Computed values

1. NbNBr, two-dimensional crystal: MS2 DOS within ~0.2 eV of E_F 1.252 states/eV per atom
2. TaS2, sheet, two layers, turned 180°, S over S: LDA DOS within ~0.2 eV of E_F 0.759 states/eV per atom
3. iridium dioxide, two-dimensional crystal, bilayer, parallel stacking, O over O: r²SCAN+rVV10 DOS within ~0.2 eV of E_F 0.812 states/eV per atom
4. NbOS, two-dimensional crystal, 2L, θ = 0°, O-over-hollow registry: PBE+D3(BJ) DOS within ~0.2 eV of E_F 1.196 states/eV per atom, adhesion energy between the two layers 0.456 J m⁻²
5. ferrous bromide, two-dimensional crystal: rev-vdW-DF2 DOS within ~0.2 eV of E_F 0.953 states/eV per atom, spin polarisation in the vicinity of the Fermi level -100 %, maximum site-projected spin moment 3.452 μB
6. NbS2, sheet: PBE+D3(BJ) DOS within ~0.2 eV of E_F 0.860 states/eV per atom
7. zinc aluminum sulfide, two-dimensional crystal, bilayer, 180° twist, S on top of S: LDA DOS within ~0.2 eV of E_F 0.137 states/eV per atom
8. vanadium(IV) sulfide, two-dimensional crystal, bilayer, one layer rotated by 180°, S directly above V: LDA DOS within ~0.2 eV of E_F 0.908 states/eV per atom, maximum site-projected spin moment 0.011 μB, spin polarisation in the vicinity of the Fermi level -3.71 %
9. B2CTe, two-dimensional crystal, bilayer, one layer rotated by 180°, B directly above Te: LDA DOS within ~0.2 eV of E_F 0.334 states/eV per atom
10. Ta2SiS2, two-dimensional crystal, parallel-stacked bilayer, S on top of Ta: PBE+D3(BJ) (remark: doubtful: the k-mesh, or the interpolation on it, may be too coarse) DOS within ~0.2 eV of E_F 0.334 states/eV per atom
11. VTeSe, sheet, two layers, parallel, Se over Te: PBE (remark: doubtful) DOS within ~0.2 eV of E_F 0.347 states/eV per atom, spin polarisation in the vicinity of the Fermi level -18.92 %
12. NiPtSe2, two-dimensional crystal, bilayer, one layer rotated by 180°, Se directly above Pt: optB88-vdW DOS within ~0.2 eV of E_F 0.616 states/eV per atom
13. Pt2SeTe, two-dimensional crystal, parallel-stacked bilayer, Se on top of Te: PBE+D3(BJ) DOS within ~0.2 eV of E_F 0.509 states/eV per atom, adhesion energy between the two layers 0.618 J m⁻²
14. HfSTe, two-dimensional crystal, bilayer, one layer rotated by 180°, Te directly above Hf: PBE+D3(BJ) DOS within ~0.2 eV of E_F 0.220 states/eV per atom, adhesion energy between the two layers 0.378 J m⁻²
15. niobium(IV) selenide, two-dimensional crystal, bilayer, parallel stacking, Se over Se: PBE+D3(BJ) DOS within ~0.2 eV of E_F 0.887 states/eV per atom, adhesion energy between the two layers 0.400 J m⁻²
16. vanadium(IV) telluride, two-dimensional crystal, 2L, θ = 0°, Te-over-hollow registry: rev-vdW-DF2 (remark: doubtful) DOS within ~0.2 eV of E_F 0.324 states/eV per atom, spin polarisation in the vicinity of the Fermi level -23.11 %
17. cobalt(IV) oxide, two-dimensional crystal, bilayer, one layer rotated by 180°, O directly above Co: LDA DOS within ~0.2 eV of E_F 0.878 states/eV per atom, spin polarisation in the vicinity of the Fermi level -51.33 %, maximum site-projected spin moment 0.618 μB
18. Cr2S2Se, two-dimensional crystal, bilayer, one layer rotated by 180°, S directly above Cr: LDA DOS within ~0.2 eV of E_F 0.759 states/eV per atom, spin polarisation in the vicinity of the Fermi level 23.98 %, maximum site-projected spin moment 1.915 μB
19. TaSTe, two-dimensional crystal, bilayer, parallel stacking, S over S: PW91 DOS within ~0.2 eV of E_F 0.709 states/eV per atom
20. TiSSe, sheet, two layers, parallel, Se over S: vdW-DF-cx DOS within ~0.2 eV of E_F 0.246 states/eV per atom, adhesion energy between the two layers 0.262 J m⁻²
21. BeSiCS, two-dimensional crystal, bilayer, 180° twist, S on top of S: LDA (VWN) DOS within ~0.2 eV of E_F 0.086 states/eV per atom
22. platinum ditelluride, two-dimensional crystal, parallel-stacked bilayer with Te directly above non-interfacial Te: PBE DOS within ~0.2 eV of E_F 0.296 states/eV per atom
23. PtClBr, two-dimensional crystal, bilayer, one layer rotated by 180°, Br directly above Pt: PW91 DOS within ~0.2 eV of E_F 2.027 states/eV per atom
24. HfSeTe, two-dimensional crystal, parallel-stacked bilayer, Te on top of Se: PBE DOS within ~0.2 eV of E_F 0.212 states/eV per atom